an O vacancy with 2 N in place of 2 O beside it near the interface of amorphous Al2O3 on amorphous InGaZnO4 (5.1 Å into the amorphous Al2O3 from interface 1) was studied in HISS (remark: one site in one model; a nearby site is lower; a lower state of another sort isn't counted; a lower structure may be missing; includes a wider rearrangement of the stack; not checked against measurements), where its defect passivation energy versus isolated N<sub>2</sub> and O<sub>2</sub> molecules, negative if exothermic, E<sub>F</sub> at mid-gap of amorphous InGaZnO<sub>4</sub> equals 8.13 eV.
near-interfacial V_O with a neighboring 2 O → 2 N substitution in the a-SiO<sub>2</sub>/a-InGaZnO<sub>4</sub> stack (model 2) (at a depth of 1.2 Å in amorphous InGaZnO<sub>4</sub> from interface 1) was studied in r²SCAN (remark: one site in one model; the defect moves or rebonds away from this site; a nearby site is lower; a lower structure may be missing; includes a wider rearrangement of the stack; not checked against measurements), where its defect passivation energy versus isolated N<sub>2</sub> and O<sub>2</sub> molecules, negative if exothermic, E<sub>F</sub> at mid-gap of amorphous InGaZnO<sub>4</sub> equals 6.99 eV.
a single oxygen vacancy flanked by 2 N that substitute for 2 O, near the interface of amorphous HfO<sub>2</sub> on amorphous InGaZn<sub>4</sub>O<sub>7</sub> (at a depth of 0.6 Å in amorphous InGaZn<sub>4</sub>O<sub>7</sub> from interface 1) was studied in r²SCAN (remark: one site in one model; a nearby site is lower; a lower state of another sort isn't counted; includes a wider rearrangement of the stack; a lower structure may be missing; the defect moves or rebonds away from this site; not checked against measurements), where its defect passivation energy versus isolated N<sub>2</sub> and O<sub>2</sub> molecules, negative if exothermic, E<sub>F</sub> at mid-gap of amorphous InGaZn<sub>4</sub>O<sub>7</sub> equals 6.61 eV.
a single oxygen vacancy flanked by 2 N that substitute for 2 O, near the interface of amorphous HfO<sub>2</sub> on amorphous In<sub>2</sub>O<sub>3</sub> (at a depth of 2.4 Å in amorphous In<sub>2</sub>O<sub>3</sub> from interface 1) was studied in HISS (remark: one site in one model; a lower structure may be missing; not checked against measurements), where its defect passivation energy versus isolated N<sub>2</sub> and O<sub>2</sub> molecules, negative if exothermic, E<sub>F</sub> at mid-gap of amorphous In<sub>2</sub>O<sub>3</sub> equals 8.11 eV.